Task: estimate the PBE result for a nanosheet of ScInSe3.
Answer: IP 6.38 eV

Q: What does PW91 give for a sheet of Mo2SeS3 (-1.6% uniaxial strain along a shortest lattice vector)?
A: The IP is 5.73 eV.

Q: What does LDA give for a nanosheet of Sb2SeTe2 (remark: doubtful)?
A: The IP is 5.57 eV.

Task: estimate the LDA result for a nanosheet of Zr2SnPtSe8 (-1.6% uniaxial strain along the shortest lattice vector).
Answer: IP 5.50 eV

Task: estimate the RPBE result for a nanosheet of As2SeS2.
Answer: IP 5.64 eV

Q: What does SCAN give for a nanosheet of AuCl (gold(I) chloride) (under an in-plane biaxial strain of -0.5%)?
A: The IP is 5.69 eV.

Q: What does HSE06 give for a nanosheet of TiSnS4 (remark: doubtful: the step to a band edge, which was taken from another method's bands, may not hold here)?
A: The IP is 6.86 eV.

Q: What does PBE+D3 give for a nanosheet of BiInSb2Te6 (under an in-plane biaxial strain of +2.4%) (remark: doubtful)?
A: The IP is 5.12 eV.

Q: What does HSE06+D3(BJ) give for a nanosheet of GeAsSe?
A: The IP is 6.23 eV.

Q: What does r2SCAN+D4 give for a nanosheet of InS (indium monosulfide) (+1.6% in-plane uniaxial strain perpendicular to the shortest lattice vector, other dimensions fixed)?
A: The IP is 6.57 eV.

Q: What does PBE+D2 give for a nanosheet of ZrMo2O8 (zirconium molybdate) (under an in-plane biaxial strain of +2%)?
A: The IP is 8.72 eV.

Task: estimate the PBE result for a sheet of TiSSe (on the lattice of HfSSe).
Answer: IP 5.72 eV

Q: What does r2SCAN give for a nanosheet of MnBi2Te4 (under an in-plane biaxial strain of +1.6%)?
A: The IP is 5.06 eV.

Q: What does PBE+D3 give for a sheet of GaTe (+1.5% uniaxial strain along a shortest lattice vector)?
A: The IP is 5.28 eV.

Task: estimate the HSE06 result for a nanosheet of VTe2 (vanadium ditelluride).
Answer: IP 5.28 eV

Task: estimate the PBE0@PBE result for a nanosheet of BiInSe2Te (under an in-plane biaxial strain of +0.5%) (remark: doubtful).
Answer: IP 6.43 eV

Task: estimate the HSE06@PBE result for a sheet of HfZrSe4 (+3% biaxial strain in its plane).
Answer: IP 6.31 eV

Task: estimate the LDA result for a sheet of Sb3InSe2Te4 (+1.5% uniaxial strain in its plane, at right angles to a shortest lattice vector) (remark: doubtful).
Answer: IP 5.24 eV

Task: estimate the HSE06 result for a sheet of ScSbTe3 (remark: doubtful).
Answer: IP 4.86 eV

Task: estimate the HSE03 result for a nanosheet of ZrPtSe4.
Answer: IP 5.51 eV

Task: estimate the PBEsol result for a sheet of InGaS2 (on the lattice of InGaSe2) (remark: doubtful).
Answer: IP 6.21 eV

Q: What does HSE06@PBE give for a nanosheet of ordered W0.5Mo0.5Te2 (under an in-plane biaxial strain of -1.2%)?
A: The IP is 4.84 eV.

Task: estimate the PBE result for a nanosheet of Sb2S3 (antimony trisulfide).
Answer: IP 5.68 eV

Task: estimate the HSE06 result for a nanosheet of Bi2Se3 (bismuth selenide) (under an in-plane biaxial strain of +2%).
Answer: IP 6.52 eV